Relaxed structures from a DFT study of the etch step (*Ge)GeI3 + H(g) → *Ge• + GeHI3(g) (H• breaking the last Ge-Ge back bond) on Ge(111), with one H on each top Ge atom

They can include metastable forms, forms that only their symmetry keeps from distorting, and reference structures, such as a clean host or a free molecule. Many lattices were held, and may come from another functional. Learned potentials proposed many of the starting structures, and made any amorphous part.

A slab (55 Ge, 18 H and 3 I atoms, net moment 1 μB), relaxed in r2SCAN+rVV10 with the first 27 atoms held:
76
Lattice="11.9997 0 0 -5.9999 10.3921 0 0 0 27.5" pbc="T T F"
H 0 0 6
H 4 0 6
H 8 0 6
H -2 3.464 6
H 2 3.464 6
H 6 3.464 6
H -4 6.928 6
H 0 6.928 6
H 4 6.928 6
Ge 0 0 7.541
Ge 4 0 7.541
Ge 8 0 7.541
Ge -2 3.464 7.541
Ge 2 3.464 7.541
Ge 6 3.464 7.541
Ge -4 6.928 7.541
Ge 0 6.928 7.541
Ge 4 6.928 7.541
Ge 0 2.309 8.358
Ge 4 2.309 8.358
Ge 8 2.309 8.358
Ge -2 5.773 8.358
Ge 2 5.773 8.358
Ge 6 5.773 8.358
Ge -4 9.237 8.358
Ge 0 9.237 8.358
Ge 4 9.237 8.358
Ge 0.005 2.327 10.795
Ge 4.009 2.328 10.789
Ge 8.012 2.328 10.794
Ge -1.993 5.778 10.794
Ge 2.01 5.787 10.805
Ge 6.007 5.787 10.806
Ge -4.004 9.245 10.788
Ge 0.014 9.244 10.788
Ge 4.006 9.256 10.806
Ge 2.012 1.165 11.577
Ge 6.009 1.164 11.576
Ge 10.01 1.174 11.63
Ge 0.012 4.634 11.628
Ge 4.01 4.636 11.641
Ge 8.008 4.633 11.629
Ge -1.994 8.097 11.574
Ge 2.016 8.093 11.641
Ge 5.999 8.093 11.642
Ge 2.018 1.154 13.999
Ge 6.002 1.154 13.997
Ge -1.991 8.1 13.995
Ge 10.01 1.168 14.077
Ge 0.017 4.629 14.075
Ge 4.013 4.594 14.105
Ge 8.013 4.628 14.076
Ge 1.988 8.106 14.107
Ge 6.028 8.103 14.107
Ge 0.032 0.035 14.845
Ge 4.011 0.004 14.802
Ge 7.988 0.039 14.845
Ge 2.001 3.43 14.842
Ge 6.03 3.431 14.843
Ge -3.953 6.943 14.841
Ge -0.027 6.945 14.841
Ge -1.983 3.476 14.858
Ge 4.009 6.93 14.858
H 4.015 0.001 16.351
H 0.118 0.083 16.385
H 7.907 0.089 16.385
H 1.999 3.325 16.382
H 6.034 3.325 16.382
H -1.981 3.475 16.407
H -3.857 6.989 16.38
H -0.115 6.99 16.381
Ge 4.013 6.917 17.344
I 1.991 5.75 18.371
I 6.042 5.758 18.371
I 4.018 9.255 18.379
H 3.996 7.111 20.503

A slab (55 Ge, 18 H and 3 I atoms, net moment 1 μB), relaxed in r2SCAN+rVV10 with the first 27 atoms held:
76
Lattice="11.9997 0 0 -5.9999 10.3921 0 0 0 27.5" pbc="T T F"
H 0 0 6
H 4 0 6
H 8 0 6
H -2 3.464 6
H 2 3.464 6
H 6 3.464 6
H -4 6.928 6
H 0 6.928 6
H 4 6.928 6
Ge 0 0 7.541
Ge 4 0 7.541
Ge 8 0 7.541
Ge -2 3.464 7.541
Ge 2 3.464 7.541
Ge 6 3.464 7.541
Ge -4 6.928 7.541
Ge 0 6.928 7.541
Ge 4 6.928 7.541
Ge 0 2.309 8.358
Ge 4 2.309 8.358
Ge 8 2.309 8.358
Ge -2 5.773 8.358
Ge 2 5.773 8.358
Ge 6 5.773 8.358
Ge -4 9.237 8.358
Ge 0 9.237 8.358
Ge 4 9.237 8.358
Ge 0.003 2.314 10.792
Ge 3.993 2.319 10.797
Ge 8 2.318 10.797
Ge -2.003 5.767 10.795
Ge 2 5.763 10.802
Ge 5.999 5.771 10.806
Ge -4.007 9.239 10.789
Ge 0.005 9.237 10.789
Ge 4.004 9.234 10.803
Ge 1.999 1.153 11.607
Ge 6 1.155 11.592
Ge 10.001 1.156 11.603
Ge -0.001 4.617 11.625
Ge 4.002 4.623 11.648
Ge 7.999 4.62 11.64
Ge -2 8.086 11.574
Ge 2.004 8.077 11.617
Ge 6.001 8.078 11.633
Ge 2 1.154 14.046
Ge 5.989 1.157 14.034
Ge -2.003 8.096 13.991
Ge 10.013 1.162 14.053
Ge -0.003 4.613 14.068
Ge 4.003 4.594 14.106
Ge 8.001 4.62 14.089
Ge 1.987 8.048 14.084
Ge 6.01 8.081 14.087
Ge -3.964 6.941 14.836
Ge -0.047 6.928 14.828
Ge -1.999 10.384 14.823
Ge 2 10.387 14.765
Ge 0.005 0.004 14.856
Ge 1.99 3.449 14.866
Ge 6.015 3.441 14.87
Ge -1.998 3.461 14.865
Ge 4.007 6.912 14.879
H 0.01 0.026 16.404
H -1.979 3.443 16.411
H 1.986 3.403 16.41
H 6.009 3.366 16.41
H -3.865 6.997 16.373
H -0.127 6.971 16.366
H -1.987 10.363 16.37
H 7.987 0.183 16.521
Ge 4.034 7.132 17.319
H 4.096 8.595 17.78
I 7.965 0.786 18.284
I 6.023 5.97 18.381
I 1.983 6.153 18.437

A slab (55 Ge, 18 H and 3 I atoms, net moment 1 μB), relaxed in r2SCAN+rVV10 with the first 27 atoms held:
76
Lattice="11.9997 0 0 -5.9999 10.3921 0 0 0 27.5" pbc="T T F"
H 0 0 6
H 4 0 6
H 8 0 6
H -2 3.464 6
H 2 3.464 6
H 6 3.464 6
H -4 6.928 6
H 0 6.928 6
H 4 6.928 6
Ge 0 0 7.541
Ge 4 0 7.541
Ge 8 0 7.541
Ge -2 3.464 7.541
Ge 2 3.464 7.541
Ge 6 3.464 7.541
Ge -4 6.928 7.541
Ge 0 6.928 7.541
Ge 4 6.928 7.541
Ge 0 2.309 8.358
Ge 4 2.309 8.358
Ge 8 2.309 8.358
Ge -2 5.773 8.358
Ge 2 5.773 8.358
Ge 6 5.773 8.358
Ge -4 9.237 8.358
Ge 0 9.237 8.358
Ge 4 9.237 8.358
Ge -0.011 2.314 10.789
Ge 4.002 2.342 10.777
Ge 8.013 2.314 10.791
Ge -2.001 5.756 10.789
Ge 2.003 5.772 10.817
Ge 5.994 5.771 10.817
Ge -4.032 9.217 10.776
Ge 0.031 9.217 10.779
Ge 3.999 9.228 10.817
Ge 2.008 1.148 11.527
Ge 5.992 1.146 11.532
Ge -2.002 8.092 11.527
Ge 9.998 1.149 11.652
Ge -0.002 4.62 11.655
Ge 3.996 4.639 11.704
Ge 7.995 4.618 11.658
Ge 2.018 8.068 11.707
Ge 5.976 8.068 11.703
Ge 2.014 1.143 13.918
Ge 5.992 1.144 13.927
Ge -2.001 8.094 13.919
Ge 10.004 1.141 14.104
Ge 0.008 4.619 14.107
Ge 7.998 4.618 14.112
Ge 4.002 4.645 14.19
Ge 2.026 8.064 14.194
Ge 5.97 8.059 14.191
Ge -1.999 10.389 14.734
Ge 0.061 0.026 14.828
Ge 7.944 0.029 14.833
Ge 2.004 3.391 14.829
Ge 5.998 3.393 14.832
Ge -3.943 6.964 14.832
Ge -0.061 6.964 14.83
Ge -1.996 3.458 14.875
Ge 3.994 6.922 15.2
H 0.262 0.186 16.344
H 1.972 3.134 16.346
H -0.298 7.064 16.347
H -2.005 10.39 16.281
H 7.749 0.185 16.351
H 6.026 3.147 16.35
H -1.992 3.455 16.424
H -3.713 7.063 16.35
I 1.704 5.591 17.929
I 6.267 5.613 17.945
Ge 3.982 6.917 17.942
I 4.014 9.548 17.941
H 3.968 6.912 19.475

A slab (55 Ge, 18 H and 3 I atoms, net moment 1 μB), relaxed in r2SCAN+rVV10 with the first 27 atoms held:
76
Lattice="11.9997 0 0 -5.9999 10.3921 0 0 0 27.5" pbc="T T F"
H 0 0 6
H 4 0 6
H 8 0 6
H -2 3.464 6
H 2 3.464 6
H 6 3.464 6
H -4 6.928 6
H 0 6.928 6
H 4 6.928 6
Ge 0 0 7.541
Ge 4 0 7.541
Ge 8 0 7.541
Ge -2 3.464 7.541
Ge 2 3.464 7.541
Ge 6 3.464 7.541
Ge -4 6.928 7.541
Ge 0 6.928 7.541
Ge 4 6.928 7.541
Ge 0 2.309 8.358
Ge 4 2.309 8.358
Ge 8 2.309 8.358
Ge -2 5.773 8.358
Ge 2 5.773 8.358
Ge 6 5.773 8.358
Ge -4 9.237 8.358
Ge 0 9.237 8.358
Ge 4 9.237 8.358
Ge -0.001 2.309 10.792
Ge 4.002 2.313 10.79
Ge 8.002 2.31 10.793
Ge -2 5.772 10.793
Ge 2.005 5.775 10.806
Ge 5.997 5.776 10.807
Ge -4.002 9.234 10.79
Ge 0.005 9.234 10.792
Ge 4.001 9.233 10.806
Ge 2.005 1.152 11.587
Ge 6.001 1.152 11.593
Ge 10.001 1.154 11.615
Ge 0.002 4.618 11.613
Ge 4.002 4.62 11.637
Ge 8.001 4.618 11.617
Ge -1.997 8.083 11.595
Ge 2.006 8.079 11.64
Ge 6 8.081 11.639
Ge 2.005 1.155 14.017
Ge 5.997 1.154 14.024
Ge -1.998 8.091 14.027
Ge 10.001 1.154 14.06
Ge -0.001 4.619 14.057
Ge 4.001 4.628 14.101
Ge 8 4.619 14.062
Ge 2.011 8.077 14.104
Ge 5.993 8.078 14.103
Ge 0.018 0.013 14.832
Ge 4 0.004 14.818
Ge 7.989 0.012 14.835
Ge 1.997 3.446 14.832
Ge 6.006 3.446 14.836
Ge -1.999 3.463 14.844
Ge -3.979 6.934 14.835
Ge -0.014 6.932 14.834
Ge 4.004 6.925 14.933
H 4.001 0.004 16.369
H 0.067 0.064 16.379
H 7.948 0.06 16.382
H 1.978 3.376 16.379
H 6.027 3.381 16.383
H -1.994 3.461 16.397
H -3.912 6.946 16.382
H -0.075 6.942 16.382
I 1.988 5.716 18.589
I 6.079 5.734 18.623
I 4.021 9.267 18.588
Ge 4.022 6.909 19.437
H 4.009 6.918 20.962

A slab (55 Ge, 18 H and 3 I atoms, net moment 1 μB), relaxed in r2SCAN+rVV10 with the first 27 atoms held:
76
Lattice="11.9997 0 0 -5.9999 10.3921 0 0 0 27.5" pbc="T T F"
H 0 0 6
H 4 0 6
H 8 0 6
H -2 3.464 6
H 2 3.464 6
H 6 3.464 6
H -4 6.928 6
H 0 6.928 6
H 4 6.928 6
Ge 0 0 7.541
Ge 4 0 7.541
Ge 8 0 7.541
Ge -2 3.464 7.541
Ge 2 3.464 7.541
Ge 6 3.464 7.541
Ge -4 6.928 7.541
Ge 0 6.928 7.541
Ge 4 6.928 7.541
Ge 0 2.309 8.358
Ge 4 2.309 8.358
Ge 8 2.309 8.358
Ge -2 5.773 8.358
Ge 2 5.773 8.358
Ge 6 5.773 8.358
Ge -4 9.237 8.358
Ge 0 9.237 8.358
Ge 4 9.237 8.358
Ge -0.006 2.313 10.795
Ge 4.001 2.314 10.787
Ge 8.008 2.314 10.795
Ge -1.999 5.765 10.796
Ge 1.999 5.771 10.808
Ge 6.002 5.771 10.809
Ge -4.004 9.232 10.789
Ge 0.009 9.234 10.788
Ge 4.002 9.239 10.808
Ge 2.002 1.152 11.576
Ge 6.002 1.153 11.576
Ge 10.003 1.154 11.635
Ge 0.001 4.618 11.636
Ge 4.001 4.621 11.64
Ge 8.002 4.617 11.638
Ge -1.995 8.082 11.576
Ge 2.01 8.077 11.639
Ge 5.997 8.078 11.642
Ge 2.01 1.144 13.996
Ge 5.995 1.147 13.996
Ge -1.995 8.089 13.996
Ge 10.004 1.153 14.083
Ge 0.004 4.615 14.085
Ge 4.004 4.584 14.105
Ge 8.005 4.615 14.088
Ge 1.984 8.093 14.104
Ge 6.026 8.091 14.107
Ge 0.029 0.023 14.847
Ge 7.979 0.024 14.842
Ge 1.993 3.419 14.844
Ge 6.017 3.421 14.847
Ge -3.955 6.934 14.845
Ge -0.03 6.933 14.844
Ge -1.995 10.388 14.796
Ge -1.995 3.46 14.871
Ge 4.005 6.919 14.857
H -1.992 10.388 16.345
H 0.119 0.074 16.387
H 7.892 0.077 16.381
H 1.996 3.309 16.382
H 6.019 3.313 16.386
H -1.99 3.458 16.42
H -3.857 6.988 16.384
H -0.113 6.983 16.384
Ge 4.014 6.916 17.344
I 1.994 5.716 18.355
I 6.044 5.758 18.365
I 3.981 9.243 18.385
H 3.607 6.659 20.478
